Simulation summary

- AlN(0001), with three F for every four top Al atoms, recoil ejection of AlF from the surface, kick along the outward normal to the group AlF as a whole with ligands that it shared with its neighbours, which has 3 Al-N and 1 F-Al bonds to the surface and whose Al lies 1.81 Å below the highest atom, 1.00 nm² cell at 0 K: r2SCAN molecular dynamics (remark: not checked against measurements) estimated kinetic energy of outward center-of-mass motion of escaped AlF2 for a recoil of 13.7 eV 0.31 eV, estimated kinetic energy of outward center-of-mass motion of escaped AlF2 for a recoil of 14.45 eV 0.89 eV